compound; symmetry; system; theory; remark; result
Si; Fd-3m; O substituting for Si at the (111) coherent twin boundary, q = 0; DFT (r2SCAN); not checked against measurements; "segregation energy (on the site nearest the fault plane, negative if bound) 0.026 eV; segregation energy (on the lowest site near the fault, negative if bound) -0.042 eV; change in the fault energy per 1% of sites (estimated for a dilute random solution) -1.0 mJ/m²"
α-Al2O3; R-3c; complex of a Ge substitutional on Al and a C substitutional on Al, charge 0, C3 symmetry, local vibrational mode: the only one; DFT (r2SCAN); -; "share of the mode's kinetic energy (on the defect's C) 0.75; share of the mode's kinetic energy (on an O 1.50 Å from the defect's C) 0.07; share of the mode's kinetic energy (on an O 1.51 Å from the defect's C, the higher in share of 2 such) 0.07; share of the mode's kinetic energy (on an O 1.51 Å from the defect's C, the lower in share of 2 such) 0.07; angle of the motion from the c axis (for the defect's C) 1 degrees"
homogeneous gas reaction in which Rh(CH2CHCH2)3 and TiCl4 swap ligands to yield Rh(CH2CHCH2)2Cl and Ti(CH2CHCH2)Cl3; -; -; transition-state theory with Eckart tunneling on ωB97M-V//ωB97X-D3(BJ); "not checked against measurements; part of the path wasn't followed, so the barrier may be higher; a lower saddle may exist"; "log10 of the rate constant in cm³ molecule⁻¹ s⁻¹ (100 °C, high-pressure limit) -23.8; log10 of the rate constant in cm³ molecule⁻¹ s⁻¹ (200 °C, high-pressure limit) -22.1; log10 of the rate constant in cm³ molecule⁻¹ s⁻¹ (300 °C, high-pressure limit) -21.0; log10 of the rate constant in cm³ molecule⁻¹ s⁻¹ (400 °C, high-pressure limit) -20.2"
(0001)-oriented wurtzite Al0.67Sc0.33N between shorted (110)-oriented molybdenum electrodes; -; 8 cation planes thick, ordered alloy with zigzag chains of the rarer cation, bcc Mo strained to fit the film, abrupt single-domain model, with 1/3 H added for each outermost cation at its top interface, polarized toward the top interface; r²SCAN+rVV10; not checked against measurements; "out-of-plane zero-field polarization of the structure in the film's middle (counted from the layered hexagonal structure) 109.0 μC/cm²; electric displacement field in the film's middle 109.9 μC/cm²; out-of-plane strain in the film's middle (relative to the bulk at the same in-plane lattice) 0.4 %; mean out-of-plane polar cation-anion offset in the bulk 0.50 Å"
the reaction Ir(EtCp)(cod)* + O* → Ir(cyclo[CCH2CH2CHCHCH2CH2CH])(EtCp)* + OH* on Ir(211) precovered with 7.7 O per nm²; -; 1.82 nm² cell, cod: 1,5-cyclooctadiene; RPBE//rev-vdW-DF2; -; activation barrier from the separately adsorbed reactants 1.67 eV
β-Si3N4(10-10) slab, initially unpassivated, carrying adsorbed hydrogen at an areal density of 9.1 atoms/nm²; -; 1.32 nm² supercell; HSE06//r²SCAN+rVV10; a rebuilt layer, which a real surface needn't reach; shift of the vacuum level from the unmodified surface (against the potential deep in the slab) -1.45 eV
gas-phase reaction Hf(CH3O)3Cp + SiH(OSiH3)3 → HfH(CH3O)3 + Si(OSiH3)3(cyclo[CHCHCHCHCH]); -; "second reactant: a molecular model of a hydride; surface modeled: silica"; ωB97X-D3(BJ); -; "Hf-H distance (new bond in the first product) 1.87 Å; Hf-H Mayer bond order (new bond in the first product) 0.95; Hirshfeld charge on the Hf in the first product 0.79 e; Si-C distance (new bond in the second product) 1.87 Å; Si-C Mayer bond order (new bond in the second product) 0.98; Hirshfeld charge on the Si at the reaction site in the second product 0.56 e"
TDMAHf + clean TiC(100) adsorption system; -; molecular adsorption, coverage 0.82 nm⁻²; rev-vdW-DF2; -; shortest bond from adsorbate Hf to surface C 2.44 Å
amorphous indium gallium zinc oxide with an atomic ratio of In:Ga:Zn = 1:4:1; -; "Ga atom (with a share of the trapped electrons; neighbours O at 1.88, 1.90 and 1.91 Å; nearest metal Ga at 2.44 Å; 2.62 Å from the defect) at an O vacancy holding one H (charge -1; as H on metal; the missing O was bonded to 1 In, 2 Ga and 1 Zn; nearest metals Ga at 1.7 Å, Zn at 2.1 Å, In at 2.3 Å, Ga at 2.6 Å and Ga at 3.4 Å)"; DFT (r2SCAN); "such values missed their lab check; a learned potential made the glass; metals trap two of the electrons, and in HSE06 such forms are almost never as stable as charge +1; includes a lasting rearrangement of the glass"; "quadrupole coupling C_Q of ⁷¹Ga -16.1 MHz; field-gradient asymmetry η 0.89"
a 4-atom Mn cluster on Ru(0001), with a quarter layer of O in hcp hollows (2×2); -; lowest form found, unreacted with the surface; RPBE; "the same calculation in r2SCAN+rVV10 missed its lab check; a larger cell may hold a lower, longer shape; rests on an intact structure that is metastable against reacting with the surface"; "binding energy per atom against isolated adatoms (positive if bound) 0.31 eV; energy to detach one atom as an isolated adatom 0.42 eV; binding energy per atom against free atoms (positive if bound) 2.84 eV; energy to split into adsorbed clusters of 2 and 2 atoms 0.47 eV"
zinc-blende BN; -; complex of an O substitutional on N and a C substitutional on N, charge +1, spin 1/2, about C1 symmetry, nucleus: N with 4 B at 1.56 to 1.59 Å, 2.5 Å from the atom with the most spin; r²SCAN on HSE06 geometries; in a test radical the isotropic part was over 25% off the all-electron value; "isotropic ¹⁴N hyperfine coupling a 8.49 MHz; axial ¹⁴N hyperfine coupling b (A∥ = a + 2b) 4.01 MHz"
low-density a-InGaZnO4 (ρ = 4.75 g/cm³); -; "Zn atom (neighbours O at 1.87, 1.95, 2.17 and 2.27 Å; nearest metal Ga at 3.14 Å; 3.82 Å from the defect) at an O vacancy (charge +2; the missing O was bonded to 3 In and 1 Ga; nearest metals In at 2.0 Å, In at 2.2 Å, Ga at 2.4 Å, In at 2.8 Å and Zn at 3.6 Å)"; HSE06 on r²SCAN geometries; "such values missed their lab check; a learned potential made the glass; includes a lasting rearrangement of the glass; the sign means little, as η is near 1"; "quadrupole coupling C_Q of ⁶⁷Zn 45.6 MHz; field-gradient asymmetry η 0.93"
TiSi2; Fddd; freestanding 1.24-nm-thick (010)-oriented thin film, a < b < c, 18 atomic layers thick, both surfaces Si-terminated and cut 0.72 Å above the next Ti layer, ordered H adlayer of 4.9 atoms/nm² on the top surface, transport along [100] at 300 K; RPBE on rescaled r²SCAN geometries; not checked against measurements; "ballistic conductance per width (Fermi level shifted by -0.2 eV) 8.51 G₀/nm; ballistic conductance per width (Fermi level shifted by -0.1 eV) 7.98 G₀/nm; ballistic conductance per width (Fermi level shifted by +0.1 eV) 7.52 G₀/nm; ballistic conductance per width (Fermi level shifted by +0.2 eV) 7.08 G₀/nm"
AlN:Si with compensating cation vacancies, layered hexagonal with the layers fixed flat, cation-site fractions 6.25% Si and 2.08% vacant; -; in-plane cell vectors of the wurtzite phase's (0001) plane scaled by +2% biaxial strain, one special quasi-random Al44Si3N48 cell; DFT (r2SCAN); not checked against measurements; "lattice constant a 3.160 Å; lattice constant c 4.316 Å"
amorphous indium zinc oxide with an atomic In:Zn ratio of 5:1; -; "O atom (bonded to 3 In and 1 Zn; 3.12 Å from the defect) at an O vacancy holding one H (charge +1; as H on metal; the missing O was bonded to 4 In; nearest metals In at 2.0 Å, In at 2.4 Å, In at 2.5 Å, In at 2.7 Å and Zn at 3.1 Å)"; LAK on r²SCAN geometries; "such values missed their lab check; a learned potential made the glass"; quadrupole coupling C_Q of ¹⁷O 3.35 MHz
initially bare Nb(110), after adsorbing 1.1 Br per nm²; -; reaction HBr(g) → Br(surface) + 1/2 H2(g), 0.92 nm² cell; RPBE//r²SCAN+rVV10; r2SCAN+rVV10 missed its lab check; mean reaction energy (from zero up to this coverage) -2.25 eV
(Mg, Ti)-codoped w-AlN with Mg on 8.33% and Ti on 8.33% of cation sites; -; (0001) film, biaxial strain ε = +1%, one Al40Mg4Ti4N48 quasirandom cell, lowest-lying unconstrained +P to −P path found, 48 f.u.; HSE06 on r²SCAN+rVV10 geometries; -; calculated band gap (at the transition state) 2.92 eV
amorphous indium gallium zinc oxide with an atomic ratio of In:Ga:Zn = 3:2:1; -; "O atom (bonded to 2 In and 1 Ga; to 2 In and 2 Ga without the defect; 3.37 Å from the defect) at interstitial H (charge -1; as a hydroxyl; nearest metals Ga at 2.4 Å, In at 2.8 Å, In at 3.0 Å, In at 3.2 Å and Ga at 3.2 Å)"; LAK on r²SCAN geometries; "such values missed their lab check; a learned potential made the glass; it may ionize in a larger cell; metals trap two of the electrons, and in HSE06 such forms are almost never as stable as charge +1; includes a lasting rearrangement of the glass"; quadrupole coupling C_Q of ¹⁷O -4.67 MHz
(101) surface of α-cristobalite SiO2 with a single-silanol density of 4.9 nm⁻²; -; etch step (*O)SiF(CH3)2 + H2O(g) → *OH + SiF(CH3)2(OH)(g) (H2O breaking the last Si-O back bond), cell area 1.63 nm²; r²SCAN+rVV10; this method missed its lab check on barriers; "activation barrier (from the adsorbed state) 1.56 eV; transition-state energy (relative to the separated reactants) 0.85 eV; reverse barrier (from the adsorbed products) 1.25 eV"
amorphous Hf2Si2O5N2; -; reaction Si-N + H2 → Si-H + H-N of one molecule with one Si-N bond, at one 1.74 Å bond picked as typical, with the attacked Si bonded to 1 O and 3 N, and the leaving N to 2 Si and 1 Hf at angles of 91° and 138° to the bond; r²SCAN+rVV10; "a learned potential made the glass; other bonds change too; the attacked bond doesn't fully break"; zero-point correction to the transition-state energy (relative to the free gas and the empty glass) 0.13 eV
bulk GaAs (F-43m) in which Zr substitutes for 6.25% of the Ga (N_Zr = 1.4×10²¹ cm⁻³); -; periodic charge-neutral doping, pristine r2SCAN lattice constants, SOC not included; TASK on r²SCAN geometries; not checked against measurements; "energy of the conduction valley at L relative to the band edge (undoped host) 0.340 eV; change on doping in the energy of the conduction valley at L relative to the band edge -0.100 eV"
bare hexagonal La2O3(0001); -; ordered monolayer of the sulfonic acid C4H10O3S (R-SO3H → RSO3* + H*, R = butyl, H* on a surface anion), 3.74 molecules per nm², 2 per cell; optB88-vdW on rev-vdW-DF2 geometries; "this kind of calculation missed its lab check; such changes were mostly too negative; includes a rearrangement of the surface"; change in work function on coating (the step in the vacuum level, with no band bending) -0.74 eV
reaction CH3OH* → CH3* + OH* on Rh(111) precovered with 1.9 (MeCp) per nm²; -; supercell area of 1.57 nm²; r²SCAN+rVV10//rev-vdW-DF2; "the same calculation in rev-vdW-DF2 missed its lab check on clean surfaces' barriers; the slab's lower magnetic state isn't used; it binds differently on the clean surface; the clean surface's cell may differ in width"; energy of the transition state less that on the clean surface, both relative to the gas 0.28 eV
HfN; Fm-3m; interstitial Ga; PBEsol on r²SCAN geometries; "not checked against measurements; it pushes an atom of N off its site"; solution energy (against bulk Ga) 8.66 eV